Computed values

With r2SCAN+rVV10//rev-vdW-DF2, we obtain for CH3CCH_ads → CH3CC_ads + H_ads on aluminum-terminated RuAl(100) (remark: the same calculation in rev-vdW-DF2 missed its lab check; the program warned about an electronic state) an activation energy (Ea) relative to the adsorbed reactant state of 0.77 eV.
With rev-vdW-DF2, we obtain for decomposition of adsorbed Si(CH3)(OH) to adsorbed CH3 and adsorbed SiOH on the Ru(0001) surface (remark: this method missed its lab check) an activation energy (Ea) relative to the adsorbed reactant state of 0.40 eV.
Calculations on cleavage of bromine from surface-bound SiBr3Cl, with SiBr2Cl and Br both staying adsorbed, on tetragonal WSi2(112) terminated by silicon with r2SCAN+rVV10//rev-vdW-DF2 (remark: the same calculation in rev-vdW-DF2 missed its lab check) yield an activation energy (Ea) relative to the adsorbed reactant state of 0.44 eV and an apparent activation barrier, referenced to the gas-phase reactant of -0.10 eV.
Calculations on decomposition of adsorbed OCHNCHC(O)O to adsorbed CHNCHO and adsorbed CO2 on the Cu(111) surface with rev-vdW-DF2 (remark: this method missed its lab check) yield an activation energy (Ea) relative to the adsorbed reactant state of 0.96 eV.
Calculations on the reaction TiBr4* → TiBr3* + Br* on Si-terminated C54-TiSi2(111) precovered with 8.8 Br per nm² (1.36 nm² cell) with optB88-vdW//rev-vdW-DF2 (remark: the same calculation in rev-vdW-DF2 missed its lab check on clean surfaces' barriers; the surface itself rearranges; it may split as it lands; the layer has a lower arrangement that the search missed; the barrier may be too high, as the path starts above the reactants' lowest state; the layer rearranges into a higher form than its reference, and a lower one may exist; the search may have missed a lower arrangement of the layer; may include a further rebuilding of the surface; the layer is metastable; DFT didn't follow the whole path) yield an activation energy (Ea) relative to the adsorbed reactant state of 2.80 eV.
With RPBE//rev-vdW-DF2, we obtain for C2H6_ads → C2H5_ads + H_ads on aluminum-terminated Al3Ti(110) an activation energy (Ea) relative to the adsorbed reactant state of 1.84 eV and an apparent activation barrier, referenced to the gas-phase reactant of 1.92 eV.
With optB88-vdW//rev-vdW-DF2, we obtain for the reaction CHCHCH* → C2H2* + CH* on Si-terminated IrSi(011) (axes b < a < c) (remark: the same calculation in rev-vdW-DF2 missed its lab check) an activation energy (Ea) relative to the adsorbed reactant state of 1.92 eV.
With rev-vdW-DF2, we obtain for bond scission in adsorbed C2H2 to give 2 CH* on the Si/Ti-terminated surface of Ti5Si3(0001) (remark: this method missed its lab check; the program warned about an electronic state; the saddle has no imaginary mode on a rigid slab; the barrier may be too low, as DFT didn't follow the whole path) an activation energy (Ea) relative to the adsorbed reactant state of 1.85 eV.
Calculations on the reaction Mo(CH2CHCH2)(CH2CHCH)* → Mo(CH2CHCH2)* + CH2CHCH* on Mo(110) with RPBE//rev-vdW-DF2 (remark: the barrier may be too low, as DFT didn't follow the whole path) yield an activation energy (Ea) relative to the adsorbed reactant state of 1.02 eV.
Calculations on *CH2CHCCH → *CH2CHCC + *H on the Al/Ir-terminated IrAl(110) facet with optB88-vdW//rev-vdW-DF2 (remark: the same calculation in rev-vdW-DF2 missed its lab check) yield an activation energy (Ea) relative to the adsorbed reactant state of 1.48 eV and an apparent activation barrier, referenced to the gas-phase reactant of -1.20 eV.
With optB88-vdW//rev-vdW-DF2, we obtain for RhCl(PF3)2* dissociation into RhCl(PF3)* and PF3* on the Al/Rh-terminated RhAl(110) surface (remark: the same calculation in rev-vdW-DF2 missed its lab check; it probably has a faster way to split; only an estimate, as no saddle converged) an activation energy (Ea) relative to the adsorbed reactant state of 0.57 eV and an apparent activation barrier, referenced to the gas-phase reactant of -2.57 eV.
Calculations on the reaction CH2OH* → HCHO* + H* on Al-terminated θ-CuAl2(001) with RPBE//rev-vdW-DF2 yield an activation energy (Ea) relative to the adsorbed reactant state of 0.57 eV.
With optB88-vdW//rev-vdW-DF2, we obtain for the reaction cyclo[CH(SiI2)CHCHCHCH]* → (Cp)* + SiI2* on Si-terminated tetragonal MoSi2(112) (remark: the same calculation in rev-vdW-DF2 missed its lab check; the surface itself rearranges) an activation energy (Ea) relative to the adsorbed reactant state of 1.14 eV.
With r2SCAN+rVV10//rev-vdW-DF2, we obtain for SiHCl3_ads → SiHCl2_ads + Cl_ads on silicon-terminated Mo3Si(110) (remark: the same calculation in rev-vdW-DF2 missed its lab check; DFT didn't follow the whole path) an activation energy (Ea) relative to the adsorbed reactant state of 0.00 eV and an apparent activation barrier, referenced to the gas-phase reactant of -0.51 eV.
Calculations on *CO2 → *CO + *O over W(110) with optB88-vdW//rev-vdW-DF2 (remark: the same calculation in rev-vdW-DF2 missed its lab check) yield an activation energy (Ea) relative to the adsorbed reactant state of 0.15 eV and an apparent activation barrier, referenced to the gas-phase reactant of -1.43 eV.
With rev-vdW-DF2, we obtain for the reaction CH3CH2C* → CH3CHC* + H* on Al-terminated γ-TiAl(110) (remark: this method missed its lab check) an activation energy (Ea) relative to the adsorbed reactant state of 0.91 eV.
With rev-vdW-DF2, we obtain for Co(PF3)4* dissociation into Co(PF3)3* and PF3* on the Al/Co-terminated CoAl(110) surface (remark: this method missed its lab check) an activation energy (Ea) relative to the adsorbed reactant state of 0.31 eV.
Calculations on *CH3CH(CH3)OH → *CH3C(CH3)OH + *H over Rh(111) with r2SCAN+rVV10//rev-vdW-DF2 (remark: the same calculation in rev-vdW-DF2 missed its lab check; the slab's lower magnetic state isn't used) yield an activation energy (Ea) relative to the adsorbed reactant state of 0.76 eV and an apparent activation barrier, referenced to the gas-phase reactant of -0.27 eV.
With rev-vdW-DF2, we obtain for the decomposition of adsorbed BH2N(C(CH3)(NCH3))(CH3) to adsorbed N,N'-dimethylacetamidinate and adsorbed BH2 over Ni(111) (Me-amd: N,N'-dimethylacetamidinate) (remark: this method missed its lab check) an activation energy (Ea) relative to the adsorbed reactant state of 0.88 eV and an apparent activation barrier, referenced to the gas-phase reactant of -1.46 eV.
Calculations on the reaction Ru(chd)(CO)* → Ru(CO)* + chd* on Ru/Si-terminated CsCl-type RuSi(110) (chd: 1,3-cyclohexadiene) with RPBE//rev-vdW-DF2 (remark: the path may rise further; only an estimate, as no saddle converged) yield an activation energy (Ea) relative to the adsorbed reactant state of 1.67 eV.
Calculations on the elementary step *N2H4 → 2 *NH2 on Ir(111) in the presence of 3.9 preadsorbed NH species per nm² (1.03 nm² cell) with RPBE//rev-vdW-DF2 (remark: the layer has a lower arrangement that the search missed; the search may have missed a lower arrangement of the layer) yield an activation energy (Ea) relative to the adsorbed reactant state of 0.59 eV, a reverse reaction barrier with respect to separately adsorbed products of 1.16 eV and a transition-state destabilization relative to the clean surface, both energies referenced to the gas (positive = less stable) of 0.69 eV.
Calculations on the reaction CCN* → C2* + N* on Co/Si-terminated CoSi(100) with RPBE//rev-vdW-DF2 yield an activation energy (Ea) relative to the adsorbed reactant state of 1.64 eV.
With r2SCAN+rVV10//rev-vdW-DF2, we obtain for the reaction SiH2N(CH3)2* → SiHN(CH3)2* + H* on Si-terminated CoSi2(111) (remark: the same calculation in rev-vdW-DF2 missed its lab check) an activation energy (Ea) relative to the adsorbed reactant state of 0.56 eV.
With r2SCAN+rVV10//rev-vdW-DF2, we obtain for SiCl3I_ads → SiCl2I_ads + Cl_ads on silicon-terminated NiSi2(111) (remark: the same calculation in rev-vdW-DF2 missed its lab check) an activation energy (Ea) relative to the adsorbed reactant state of 1.24 eV and an apparent activation barrier, referenced to the gas-phase reactant of 0.73 eV.
With r2SCAN+rVV10//rev-vdW-DF2, we obtain for the surface reaction CNH_ads → NH_ads + C_ads at the Si-terminated (110) surface of Mo5Si3 (remark: the same calculation in rev-vdW-DF2 missed its lab check) an activation energy (Ea) relative to the adsorbed reactant state of 1.39 eV.
Calculations on *AlCl2I → *AlClI + *Cl on Al3Ta(110) (Al-terminated) with rev-vdW-DF2 (remark: this method missed its lab check) yield an activation energy (Ea) relative to the adsorbed reactant state of 0.48 eV and an apparent activation barrier, referenced to the gas-phase reactant of -1.97 eV.
With rev-vdW-DF2, we obtain for the reaction AlH2(dmap)* → AlH2* + dmap* on Al/Ni-terminated NiAl(110) (dmap: 1-dimethylamino-2-propoxide) (remark: this method missed its lab check; only an estimate, as no saddle converged) an activation energy (Ea) relative to the adsorbed reactant state of 1.59 eV and an apparent activation barrier, referenced to the gas-phase reactant of -0.59 eV.
Calculations on the reaction Ti(CH3)2Cp2* → Ti(CH2)(CH3)Cp2* + H* on Si-terminated TiSi(210) (axes b < c < a) with RPBE//rev-vdW-DF2 (remark: the barrier may be too low, as DFT didn't follow the whole path; the reactant is unbound in this method, so this means little) yield an activation energy (Ea) relative to the adsorbed reactant state of 1.30 eV.
Calculations on the reaction Ti(N(CH3)2)2(NH2)Cl2* → Ti(N(CH3)2)2(NH2)Cl* + Cl* on N/Ti-terminated TiN(100) with r2SCAN+rVV10//rev-vdW-DF2 (remark: the same calculation in rev-vdW-DF2 missed its lab check) yield an activation energy (Ea) relative to the adsorbed reactant state of 0.64 eV.
With rev-vdW-DF2, we obtain for the reaction Pt(CO)2* → Pt(CO)* + CO* on Si-terminated PtSi(011) (axes b < a < c) (remark: this method missed its lab check) an activation energy (Ea) relative to the adsorbed reactant state of 0.62 eV.
Calculations on *MoO(HCl)(NH)Cl2 → *MoO(NH)Cl2 + *HCl on β-Mo2N(001) (Mo/N-terminated) with optB88-vdW//rev-vdW-DF2 (remark: the same calculation in rev-vdW-DF2 missed its lab check; only an estimate, as no saddle converged) yield an activation energy (Ea) relative to the adsorbed reactant state of 0.21 eV.
Calculations on the surface reaction cyclo[C(CH)CCHCHCH](a) → CHCCHCHCHC(a) on the Pt(111) facet with rev-vdW-DF2 (remark: this method missed its lab check) yield an activation energy (Ea) relative to the adsorbed reactant state of 0.99 eV.